Computed values

According to r2SCAN+rVV10 with HSE06 band edges, Fm-3m KF(100) on I4/mmm K2MgH4(001) has a valence band offset ΔEv (positive if lower in K2MgH4) of -3.81 eV and a conduction band offset ΔEc (positive if lower in K2MgH4) of -0.0170 eV.

At the DFT (r2SCAN) level, orthorhombic Rh4ScSi2 (#62) shows an enthalpy of formation of -1.03 eV/atom.

According to r2SCAN+rVV10, a film of Pnnm CaCl2(110) on P2_1/c As2Se3(010), coincidence cell 2 has a W_sep of 0.193 J m⁻², a minimum interfacial distance of 3.39 Å and an interface dipole (ID) of 0.411 eV.

At the r2SCAN+rVV10 level, Fm-3m Au(111) on Fm-3m K2Te(111) shows a minimum interfacial distance of 2.94 Å and an interface dipole (ID) of 3.02 eV.

According to r2SCAN+rVV10, a film of Fm-3m Pt(111) on Pm-3m CsBr(110) (remark: this method failed a lab check: work of separation) has a W_sep of 0.648 J m⁻².

According to DFT (r2SCAN), cubic MgGd3O (#221) has a largest site-resolved magnetic moment of 7.08 μB, a net magnetization of 0.00 T, an absolute spin polarisation at the Fermi level of 0.00 % and a lowest energy among non-FM spin configurations, referenced to FM of -16 meV per magnetic atom.

At the DFT (r2SCAN) level, hexagonal Be3Ta2Ge (#194) shows a V/N of 12.2 A^3/atom.

At the DFT (r2SCAN) level, trigonal Ta6C2N (#149) shows a mass density of 15.24 g/cm³, a decomposition energy (negative if stable) of 31 meV atom⁻¹, an E_coh per atom of 8.31 eV/atom and an electronic density of states at the Fermi level N(EF) of 0.29 per eV per atom.